DFT-PBE run on monoclinic Ga2In6Se5Te3 (Pm), +2% biaxial strain in the (001) plane (remark: doubtful: the gap is so narrow that the bands may be crossed or inverted) finished: theoretical smallest direct gap = 0.156 eV
HSE06@PBE run on monoclinic Br4Zr (P2/c), -3% biaxial strain in the (001) plane finished: theoretical smallest direct gap = 4.179 eV